HfWNb2C4 (space group Pmmm)
functional: HSE
average volume per atom: 11 Å3/atom

Rb2LiAlF6 (space group P-3m1), -1% biaxial strain in the (11-20) plane
functional: PET-MAD-S 1.6 (machine-learned potential)
total energy per atom referenced to zero strain: 0.757 meV per atom
average in-plane normal stress (+ tensile, − compressive): -0.832 GPa

BaSrSn2N4 (space group I-4)
functional: AM05
remark: doubtful
average high-frequency dielectric constant: 6.612
orientationally averaged refractive index in the long-wavelength limit: 2.571

Be2AsN3 (space group Cmc2_1)
functional: r²SCAN
polycrystalline transverse sound velocity: 6.133 km s⁻¹
θ_D from the mean sound velocity: 981.0 K